Calculated properties

According to r2SCAN+SOC, the IrScY(101̄0) surface [P6̄2m] (18.3-Å-thick slab) has a D(E) averaged from about 0.2 eV below to about 0.2 eV above E_F of 1.008 states/eV per atom.
According to GAM, a neutral H interstitial in Ta4Al5 [I4/mmm] (27-atom cell, Ta-rich) (remark: doubtful: it includes the strain energy of another functional's geometry) has a defect formation enthalpy ΔH_f of 0.6 eV.
At the PET-OMat-S (machine-learned potential) level, As₂W [Cmc2₁] shows a cell volume per atom of 17 Å3/atom.
According to MACE-MPA-0 (machine-learned potential), the neutral Te_S defect (next to 3 Hf) in HfS₂SnTe₂ [P3m1] (24-atom supercell, referenced to the pure elements) (remark: doubtful: it includes the strain energy of another functional's geometry) has a defect formation enthalpy ΔH_f of 1.3 eV.
At the r2SCAN+D3(BJ) level, a 2D sheet of INTh [P4/nmm] (layer number N = 1) shows a cleavage energy E_cl of 0.3 J/m^2.
At the r2SCAN level, a (001) slab of CdNaO₂Rb (~7 Å thick, indexed on the ordered crystal's axes, outermost Rb replaced by K) shows a theoretical min. direct gap of 1.781 eV.
According to r2SCAN, the CMgN₂(101̄0) surface [R3̄m] (4.7-Å-thick slab) has an electron affinity of 3.4 eV.
According to PBEsol, P substituting for C (site 2 of 2) in LiC2O2 [C2/m] (1 in 20) has a substitution energy of 0.8 eV.
According to HSE06, the (10-10) surface of NiAs-type NbS [P63/mmc] (11.3 Å film) has a workfunction of 4.0 eV.
According to PBEsol, CaSnZn [P6₃mc] has a D(E) averaged from about 0.2 eV below to about 0.2 eV above E_F of 0.121 states/eV per atom.
According to r2SCAN, the (11-20) surface of SrCuGe [P-6m2] (12.5 Å film) has an avg. NN distance r_NN of 2.650 Å, a film thickness t from the outermost nuclear positions of 10.55 Å and a smallest interatomic separation of 2.331 Å.
At the rVV10 level, the neutral Cuᵢ defect in Cl₃V [P3̄1m] (24-atom simulation cell, V-rich chemical potentials) shows a defect formation enthalpy ΔH_f of 0.5 eV.
At the PBEsol level, the BCaRu(101) surface [P4/nmm] (10.6-Å-thick slab) shows a D(E) averaged from about 0.2 eV below to about 0.2 eV above E_F of 0.525 states/eV per atom.
At the r2SCAN+SOC level, the Rb_Ba defect in Ba₂NiO₆Sb [I4/mmm] (substituted fraction x = 1/6) (remark: doubtful: the average over energy may be far from the value at the Fermi level itself, and can even change the other way) shows a D(E) averaged from about 0.4 eV below to about 0.4 eV above E_F of 0.255 states/eV per atom.
According to r2SCAN, the AgAuCa₄N₂(010) surface [Amm2] (5.3-Å-thick slab) has a surface energy of 1.3 J/m^2.
According to r2SCAN, the (100) surface of Ru3Ir [Imm2] (4.1 Å film) has a workfunction of 4.6 eV.